Simulation summary

r²SCAN run on InGaZnO4 in a low-density amorphous state at 5.24 g/cm³, O atom (neighbours Ga at 1.92 Å (which has 4 O), In at 2.16 Å (4 O), In at 2.37 Å (6 O), Zn at 2.37 Å (4 O); 2.19 Å from the defect) at an O vacancy (charge +2; the missing O was bonded to 1 In and 2 Ga; nearest metals Ga at 1.9 Å, Ga at 2.0 Å, In at 2.6 Å, In at 3.0 Å and Zn at 3.5 Å) (remark: not checked against measurements; a learned potential made the glass; without the cell's charged background, about 0.2 eV higher per unit of positive charge; with the core hole its sign may differ) finished: initial-state O 1s binding-energy shift (relative to its element's mean in the defect-free film) = 0.83 eV, initial-state O 1s binding-energy shift (relative to the same atom without the defect) = 1.24 eV
r²SCAN run on amorphous In-Zn oxide (In:Zn = 1:1), O atom (neighbours Zn at 1.87 Å (which has 4 O), Zn at 2.01 Å (5 O), In at 2.18 Å (6 O), In at 2.18 Å (6 O)), defect-free, quenched sample 3 (remark: not checked against measurements; a learned potential made the glass) finished: initial-state O 1s binding-energy shift (relative to its element's mean in the defect-free film) = 0.44 eV